LaYGeI2, sheet, -0.75% biaxial strain in its plane
functional: PW91+SOC
remark: doubtful: the gap is so narrow that the bands may be inverted
reciprocal of the direction-averaged inverse hole effective mass: 0.433 mₑ

GeSb₂S₄ [R3m, rhombohedral], uniaxial [0001] strain of -0.5%
functional: r²SCAN+rVV10
remark: doubtful: the gap is so narrow that the bands may be inverted
reciprocal of the direction-averaged inverse hole effective mass: 1.441 mₑ

potassium niobium selenide KNbSe₃ [R3m, rhombohedral]
functional: revPBE
remark: doubtful: the gap is so narrow that the bands may be inverted
reciprocal of the direction-averaged inverse hole effective mass: 0.556 mₑ

arsenopyrite (iron arsenic sulfide), -0.75% biaxial strain parallel to (001)
functional: PBEsol
remark: doubtful
reciprocal of the direction-averaged inverse hole effective mass: 1.730 mₑ

AlScO3 [C2/m]
functional: PBEsol
remark: doubtful
reciprocal of the direction-averaged inverse hole effective mass: 2.181 mₑ

GaAlInYO₆ [R3, rhombohedral], -0.5% biaxial strain parallel to (0001)
functional: r²SCAN
remark: doubtful
reciprocal of the direction-averaged inverse hole effective mass: 2.295 mₑ

Mo2S3Se [P3m1], +2.4% uniaxial strain along [1-100]
functional: GFN1-xTB (tight binding)
remark: doubtful: it relaxed to a cell whose proportions differ from the given one's by over 8%
reciprocal of the direction-averaged inverse hole effective mass: 1.212 mₑ
strain energy: 4.149 meV per atom
uniaxial stress (tension positive): 2.923 GPa

tetragonal BaTiO3 [P4mm], -0.5% uniaxial strain along [001]
functional: vdW-DF-cx
remark: doubtful
reciprocal of the direction-averaged inverse hole effective mass: 1.148 mₑ

gallium aluminum phosphide Ga₄AlP₅ [I4̄, tetragonal]
functional: PBE+D3
reciprocal of the direction-averaged inverse hole effective mass: 0.237 mₑ

SnGe₃Te₄ [Cm, monoclinic], -0.5% biaxial strain parallel to (001)
functional: MS2
reciprocal of the direction-averaged inverse hole effective mass: 0.191 mₑ

anti-K2NiF4-type Sr₄Sb₂O
functional: PBEsol
reciprocal of the direction-averaged inverse hole effective mass: 0.261 mₑ

Cd₂ZnMg₃S₃Se₃ [Cm, monoclinic], uniaxial [010] strain of +3%
functional: PBE
reciprocal of the direction-averaged inverse hole effective mass: 0.414 mₑ
strain energy: 3.429 meV per atom
uniaxial stress (tension positive): 1.493 GPa

Sn₃GeSi₂N₈ [Pm, monoclinic], +1.5% [010] uniaxial strain, lateral dimensions fixed
functional: optB88-vdW
remark: doubtful
reciprocal of the direction-averaged inverse hole effective mass: 1.732 mₑ

PbKCO₃F [P6̄m2, hexagonal]
functional: vdW-DF-cx
reciprocal of the direction-averaged inverse hole effective mass: 0.722 mₑ

Zn₅S₃Se₂ [R3m, rhombohedral]
functional: LDA
reciprocal of the direction-averaged inverse hole effective mass: 0.357 mₑ

barium scandium tantalum oxide Ba₂ScTaO₆ [P4/mmm, tetragonal], -1.2% biaxial strain parallel to (001)
functional: PBEsol
remark: doubtful
reciprocal of the direction-averaged inverse hole effective mass: 1.613 mₑ

GeSi₂N₄ [Pm, monoclinic], -1% biaxial strain parallel to (100)
functional: PBEsol
reciprocal of the direction-averaged inverse hole effective mass: 1.184 mₑ
strain energy: 2.844 meV per atom
mean in-plane normal stress in the tension-positive convention: -4.194 GPa

BaSrZrSnO6 [Pmmm]
functional: PBE
remark: doubtful
reciprocal of the direction-averaged inverse hole effective mass: 1.140 mₑ

rock-salt silver chloride [Fm3̄m, cubic], +1% biaxial strain parallel to (001)
functional: PBEsol
reciprocal of the direction-averaged inverse hole effective mass: 0.589 mₑ

lead bismuth niobium oxide Pb₂BiNbO₆ [Pmm2, orthorhombic], cell parameters taken from Ba₂BiNbO₆
functional: PBEsol
remark: doubtful
reciprocal of the direction-averaged inverse hole effective mass: 1.375 mₑ

Ge4SSe3 [Pm], +0.5% biaxial strain in the (001) plane
functional: rev-vdW-DF2
remark: doubtful
reciprocal of the direction-averaged inverse hole effective mass: 0.510 mₑ

α-LiAlO2 [R-3m], +0.75% biaxial strain in the (0001) plane
functional: PBEsol+D3(BJ)
reciprocal of the direction-averaged inverse hole effective mass: 1.698 mₑ
strain energy: 1.281 meV per atom
mean in-plane normal stress in the tension-positive convention: 3.701 GPa

GaAl5P6 [Cm]
functional: PBE+D3(BJ)
reciprocal of the direction-averaged inverse hole effective mass: 0.403 mₑ

copper indium gallium oxide Cu₂InGaO₄ [P3̄m1, trigonal]
functional: PBEsol
remark: doubtful
reciprocal of the direction-averaged inverse hole effective mass: 2.908 mₑ